Benchmark for Cs2V5O13 (I4mm)

Density: calculated: r2SCAN+U 3.38 g/cm³; r2SCAN+U+rVV10 3.55 g/cm³; DFT-r2SCAN 3.39 g/cm³ | measured: 3.39 g/cm³ (tetragonal)
Lattice constant c: calculated: DFT-HSE06 12.3 Å; PBE+U 12.35 Å; DFT-r2SCAN 11.74 Å | measured: 11.74 Å (tetragonal, X-ray diffraction)
Lattice constant a: calculated: PBE+U 8.022 Å; DFT-HSE06 7.88 Å; DFT-r2SCAN 7.801 Å | measured: 7.762 Å (tetragonal, X-ray diffraction)